Simulation summary

the reaction MoO2Br2(g) + 3 CH3CH(CH3)OH(g) → Mo(s) + 3 CH3C(CH3)O(g) + 2 HBr(g) + 2 H2O(g) was studied in optB88-vdW//rev-vdW-DF2 (remark: this method missed its lab check, putting depositions too far uphill), where its electronic reaction energy equals 3.05 eV, its reaction free energy with each gas at 1 bar (200 °C) equals 0.41 eV, its reaction free energy with each gas at 1 bar (300 °C) equals -0.06 eV and its reaction free energy with each gas at 1 bar (400 °C) equals -0.53 eV.
the reaction Ru(PhEt)(chd)(g) + 5 CH3CH(CH3)OH(g) → Ru(s) + 5 CH3C(CH3)O(g) + 7 C2H4(g) (PhEt: ethylbenzene, chd: 1,3-cyclohexadiene) was studied in rev-vdW-DF2 (remark: this method missed its lab check, putting depositions too far uphill), where its electronic reaction energy equals 5.30 eV, its reaction free energy with each gas at 1 bar (200 °C) equals -0.79 eV, its reaction free energy with each gas at 1 bar (300 °C) equals -1.90 eV and its reaction free energy with each gas at 1 bar (400 °C) equals -3.00 eV.